| crystal | symmetry | case | method | remark | calculated band gap [eV] | measured |
|---|---|---|---|---|---|---|
| Ti10AlGa | C2/m | - | HSE06 | - | 0.0 | - |
| S2 Sn1 | I-42d, No. 122 | - | PBEsol | - | 1.7 | S2 Sn1 (CdI2 type, berndtite, P-3m1): band gap = 2.2 eV |
| Al7 As4 Ga1 P3 Sb1 | Pm, No. 6 | - | PBEsol | - | 0.6 | - |
| Be1 Cd2 Mg1 S1 Se3 | Pm, No. 6 | - | B3PW91 | - | 2.5 | - |
| CaAuAs | P-6m2 | +1.5% uniaxial strain along [1-100] | HSE06 | - | 0.0 | - |
| Ca1 Hf2 O6 Pb1 | Imm2, No. 44 | - | r2SCAN+rVV10 | - | 3.8 | - |
| Bi3 Ga1 Se6 | R3m, No. 160 | - | r2SCAN+D3(BJ)+SOC | doubtful: the gap is so narrow that the bands may be crossed or inverted | 0.1 | - |
| Be1 Br1 I3 Zn1 | P1, No. 1 | - | LAK | - | 4.0 | - |
| Ag1 Au1 | P4/nmm, No. 129 | - | HSE06 | - | 0.0 | - |
| Bi2 S3 | R-3c, No. 167 | - | PBEsol+D3(BJ) | - | 0.9 | Bi2 S3 (Pnma): band gap = 1.3 eV (298 K) |
| Au1 Ba2 F1 O2 | R-3m, No. 166 | at the lattice parameters of Ba2AgO2F | GW (G0W0 from r2SCAN) | - | 3.9 | - |
| ordered Hf0.75Zr0.25Se2 | P-3m1, No. 164 | P = 1 GPa | HSE06 | - | 0.9 | - |
| IrCu2 | C2/m | - | optB88-vdW | - | 0.0 | - |
| Ga1 Hg1 K1 Se4 Zn1 | I-4, No. 82 | - | M08-HX | - | 3.4 | - |
| Ga1 Mg1 Sc2 | Fm-3m, No. 225 | - | LDA | - | 0.0 | - |
| Sc4In3N7 | R3m | - | DD-r2SCANH | - | 1.9 | - |
| Ge1 Hf1 Li1 Rh1 | F-43m, No. 216 | - | PBEsol | - | 1.6 | - |
| O6 Sr2 Ta1 Tl1 | Fm-3m, No. 225 | - | HSE06 | - | 4.5 | - |
| Cd1 I6 Sn2 | C2/m, No. 12 | - | DSH | - | 2.7 | - |
| Be1 Cd1 Se1 Te3 Zn2 | Pm, No. 6 | - | r2SCAN | - | 1.3 | - |
| CdMg4S4Se | I-4m2 | - | PBEsol | - | 2.5 | - |
| Ga2 Ni2 Sn1 | P-3m1, No. 164 | biaxial ε_∥ = -4.5%, (0001) plane | r2SCAN-L | - | 0.0 | - |
| InGa2TeSe2 | P3m1 | - | PBEsol+D3(BJ) | - | 0.2 | - |
| Ag1 Al1 Mg2 Se4 | I-42m, No. 121 | biaxial ε_∥ = +1.6%, (001) plane | LDA | - | 1.7 | - |